Simulation summary

HSE06 hybrid DFT gives As_Sb in ordered In₀.₂₅Al₀.₇₅Sb in I4̄2m (12.5% As-doped) a lattice constant a of 6.204 Å, a lattice constant c of 12.37 Å, a mean distance from the doped site to its 4 nearest neighbours of 2.557 Å and a change in volume per atom of -2.858 %.